at 1064 nm, r2SCAN carried to HSE06's gap by Miller's rule predicts that hilgardite-1A (Ca2B5O9Cl·H2O) (space group P1) has a largest second-harmonic d coefficient for all-parallel polarisations at a fundamental wavelength of 1064 nm of 1.03 pm/V, a Kurtz–Perry effective NLO coefficient d<sub>KP</sub> at a fundamental wavelength of 1064 nm of 0.76 pm/V, a NLO FOM d²/n³ (phase-matched, 1064 nm) of 0.17 pm²/V² and an effective NLO coefficient at 1064 nm for optimised phase-matching angles of 0.84 pm/V.
at 1064 nm, r2SCAN carried to HSE06's gap by Miller's rule predicts that cesium lead fluorocarbonate (space group P-6m2) has a largest second-harmonic d coefficient for all-parallel polarisations at a fundamental wavelength of 1064 nm of 7.07 pm/V, a Kurtz–Perry effective NLO coefficient d<sub>KP</sub> at a fundamental wavelength of 1064 nm of 4.88 pm/V, a NLO FOM d²/n³ (phase-matched, 1064 nm) of 6.074 pm²/V² and an effective NLO coefficient at 1064 nm for optimised phase-matching angles of 5.85 pm/V.